First-principles data

* PTa in No. 109, -2.4% uniaxial strain along [110], other dimensions held: PET-MAD-S 1.6+D3(BJ) (machine-learned potential) ΔE vs. the undeformed cell 11.57 meV atom⁻¹, uniaxial stress σ (positive in tension) -10.59 GPa